compound, symmetry, method, result
Y3Zr2Zn3, Immm, r2SCAN, reflectance at a wavelength of 450 nm 52 %; reflectance at a wavelength of 550 nm 52 %; reflectance at a wavelength of 633 nm 52 %; reflectance at a wavelength of 650 nm 51 %
monoclinic Rb2Mg(SO4)2·6H2O, "P21/c, #14", r2SCAN, mean atomic volume 11.0 Å3/atom